Computed values

Within HSE12s, zinc-blende ZnSe [F-43m] (+0.5% uniaxial strain along [110]) is found to have a calculated minimum direct band gap of 2.604 eV. When unstrained ZnSe (F-43m) is measured, the band gap is 2.58 eV (298 K).

Nb₃VCN₂ [#71] was studied in r2SCAN, where its room-temperature resistivity equals 47.4 μΩ-cm.

Within PET-OMat-S (machine-learned potential), Sc₃Pd₂Cu [#123] is found to have a V/N of 17.9 Å³/atom.

NiPd₂Cu₃P₆ [#148] was studied in PBEsol, where its ΔE_f equals -0.16 eV atom⁻¹.